Within DFT-r2SCAN, an O atom (bonded to 2 In and 1 Zn; 3.94 Å from the defect) at an O vacancy (charge +2; the missing O was bonded to 2 In and 1 Zn; nearest metals In at 1.9 Å, In at 2.3 Å, Zn at 2.4 Å, Ga at 3.4 Å and Ga at 3.5 Å) in InGaZnO₄ with an amorphous structure (remark: such values missed their lab check; a learned potential made the glass; includes a lasting rearrangement of the glass) is found to have a ¹⁷O quadrupolar coupling constant C_Q of 3.82 MHz and an EFG asymmetry parameter η of 0.56.